Simulation summary

Formula	Symmetry	Theory	Bulk modulus [GPa]
CuGaHfTiO6	R3	SevenNet-l3i5 (machine-learned potential)	148